DFT results

Calculations on ThCr2Si2-type LaNi2As2 with r²SCAN yield a width of the photon-energy range with hyperbolic dispersion of 0.00 eV and an average interband contribution to Im(ε) in the 800–2500 nm range of 33.

With r²SCAN, we obtain for the La-Y-Cu compound La5YCu6 (Immm, #71) a width of the photon-energy range with hyperbolic dispersion of 0.00 eV and an average interband contribution to Im(ε) in the 800–2500 nm range of 26.

Calculations on the Ba-Pt-Ag-Sn compound BaPtAgSn2 (P4/nmm, #129) with r²SCAN yield a width of the photon-energy range with hyperbolic dispersion of 0.00 eV and an average interband contribution to Im(ε) in the 800–2500 nm range of 26.

With r²SCAN, we obtain for the Zr-Ag compound Zr3Ag (Imm2, #44) a width of the photon-energy range with hyperbolic dispersion of 0.00 eV and an average interband contribution to Im(ε) in the 800–2500 nm range of 54.

Calculations on the Y-Sc-Al compound Y5ScAl4 (P4/mmm, #123) with r²SCAN yield a width of the photon-energy range with hyperbolic dispersion of 0.00 eV and an average interband contribution to Im(ε) in the 800–2500 nm range of 25.

With r²SCAN, we obtain for YMgAl (Imma) a width of the photon-energy range with hyperbolic dispersion of 0.00 eV and an average interband contribution to Im(ε) in the 800–2500 nm range of 33.

With r²SCAN, we obtain for Ca2Ni4SnSb3 (calcium nickel tin antimonide) (P-4m2, #115) a width of the photon-energy range with hyperbolic dispersion of 0.00 eV and an average interband contribution to Im(ε) in the 800–2500 nm range of 24.

Calculations on La3Ag4Si2 (lanthanum silver silicide) (C2/m, #12) with r²SCAN yield a width of the photon-energy range with hyperbolic dispersion of 0.00 eV and an average interband contribution to Im(ε) in the 800–2500 nm range of 28.